DFT results

At the PBEsol on HSE06 geometries level, a silicon–nitrogen defect pair (Si$_{Ga}$–N$_{i}$) in hexagonal gallium mononitride (charge +1, spin 1/2, about Cs symmetry, nucleus: Ga with 4 N at 1.93 to 1.95 Å, 4.55 Å from the atom with the most spin, mean of 2 alike) (remark: the isotropic part lacks core polarization) shows an isotropic ⁶⁹Ga hyperfine coupling a of 10.1 MHz and an axial ⁶⁹Ga hyperfine coupling b (A∥ = a + 2b) of 1.92 MHz.